Computed values

When TaNb₆ (space group I4/mmm) is calculated with DFT-HSE06, the mean density of states in a window of roughly ±0.4 eV centred on E_F is 1.187 states/eV per atom.
We ran DFT-HSE06 on a 2D form of ordered GeS₀.₅Te₀.₅ (space group Pmc2₁) (1-layer slab) and found that its EA is 3.2 eV.
When ordered Zr₀.₈Ti₀.₂In (space group P4/mmm) is calculated with DFT-r2SCAN, the ΔH_f is -0.4 eV atom⁻¹.
We ran DFT-PBEsol on PtPd₃Ge₂Si₂ (space group P4mm) and found that its atomic volume is 15 A^3/atom.
When Y₄RhNi (001) (space group C2/c) (d_slab = 5.0 Å) is calculated with r2SCAN+rVV10, the mean density of states in a window of roughly ±0.2 eV centred on E_F is 0.898 states/eV per atom.
When an antimony substitutional on germanium in Pt₃Ge₂Si₂ (space group P1̄) (substitution level 1/10) is calculated with DFT-HSE06, the mean density of states in a window of roughly ±0.4 eV centred on E_F is 0.237 states/eV per atom.
We ran r2SCAN+rVV10 on ordered Sn₀.₅Ge₀.₂₅Si₀.₂₅ (space group P6̄m2) and found that its mean density of states in a window of roughly ±0.4 eV centred on E_F is 0.047 states/eV per atom.
We ran DFT-r2SCAN on the neutral selenium vacancy (site 5 of 7) in SnPt₃SSe₇ (space group P3m1) (48-site supercell, all Δμ = 0 relative to the elemental phases) (remark: doubtful: it includes the strain energy of another functional's geometry) and found that its defect formation enthalpy ΔH_f is 2.1 eV.